DFT results

Calculations on the (0001) face of Ga4 Hf1 Se6 (space group R-3m) with r2SCAN+D4 yield a surface energy of 0.12 J/m².
With r2SCAN meta-GGA, we obtain for Rb2LiAlF6 (space group Fm-3m) a density of 4.02 g/cm³, an energy above competing phases of 20 meV/atom and a cohesive energy of 4.63 eV/atom.